First-principles data

Tl2RbAsF6 (Fm-3m) / PET-MAD-S 1.6 (machine-learned potential) (remark: without LO-TO splitting) / highest Γ-point phonon frequency 441 cm-1